Simulation summary

HSE06 run on Au3 Nb13 (space group Pmmm), neutral Au-on-Nb antisite defect (site 3 of 6), 32-atom supercell finished: electronic density of states near the Fermi level (within about 0.4 eV) = 0.776 states/eV per atom
HSE06 run on K1 O6 Pb2 Ru1 (space group P21/c) finished: electronic density of states near the Fermi level (within about 0.4 eV) = 0.138 states/eV per atom, DOS spin polarization near E_F = -33.13 %, largest local spin magnetic moment μ_spin = 1.487 μB
r2SCAN run on Ge2 Ni1 Y6 (space group P-62m) finished: electronic density of states near the Fermi level (within about 0.4 eV) = 1.183 states/eV per atom, Voigt–Reuss–Hill shear modulus = 24.87 GPa, Hill-averaged Young's modulus = 66.02 GPa, c11 = 92.19 GPa, c12 = 62.68 GPa, c13 = 46.57 GPa
r2SCAN run on Co3 Fe1 Ni3 Pt1 (space group P2/m), Cu dopant on a Co site (next to 2 Co, 2 Fe, 6 Ni and 2 Pt), substituted fraction x = 1/12 finished: electronic density of states near the Fermi level (within about 0.4 eV) = 0.835 states/eV per atom, DOS spin polarization near E_F = -66.21 %, M_tot per cell = 42.56 μB, largest local spin magnetic moment μ_spin = 3.087 μB
v2-sregTM run on ordered Sc2Ga2.5Al0.5 (space group P4/m), neutral Al-on-Ga antisite defect (9-fold site), 30-atom supercell finished: electronic density of states near the Fermi level (within about 0.4 eV) = 0.472 states/eV per atom
r2SCAN run on Al1 Mg1 Rh2 (space group P4/mmm), Cd dopant on a Mg site, substituted fraction x = 1/8 finished: electronic density of states near the Fermi level (within about 0.4 eV) = 0.295 states/eV per atom
HISS run on Hf2 S4 Te2 Zr1 (space group P3m1) finished: electronic density of states near the Fermi level (within about 0.4 eV) = 0.112 states/eV per atom
vdW-DF2 run on Ca1 Cu2 O3 (space group Pmmn), Ta dopant on a Ca site, substituted fraction x = 1/8 finished: electronic density of states near the Fermi level (within about 0.4 eV) = 0.344 states/eV per atom
HISS run on Ca2Ag5Zn5 (space group Pmmm), Y substituting for Ca (next to 10 Ag and 8 Zn), 1 in 4 finished: electronic density of states near the Fermi level (within about 0.4 eV) = 0.375 states/eV per atom
r2SCAN run on spinel Mg2VO4, Ir dopant on a Mg site, substituted fraction x = 1/8 finished: electronic density of states near the Fermi level (within about 0.4 eV) = 0.230 states/eV per atom, DOS spin polarization near E_F = 99.99 %, M_tot per cell = 5 μB, largest local spin magnetic moment μ_spin = 1.202 μB
OFR2 run on Ba2 Bi1 Ni1 O6 (space group Fm-3m), Mn dopant on a Ni site, substituted fraction x = 1/4 finished: electronic density of states near the Fermi level (within about 0.4 eV) = 0.310 states/eV per atom, DOS spin polarization near E_F = 8.48 %, M_tot per cell = 3.139 μB, largest local spin magnetic moment μ_spin = 2.755 μB
HSE06 run on Ag1 Te8 V4 (space group I-4m2), I dopant on a Te site (4-fold site), substituted fraction x = 1/16 (remark: doubtful: the cell isn't fully relaxed) finished: electronic density of states near the Fermi level (within about 0.4 eV) = 0.317 states/eV per atom, DOS spin polarization near E_F = 13.63 %, M_tot per cell = 14.8 μB, largest local spin magnetic moment μ_spin = 2.189 μB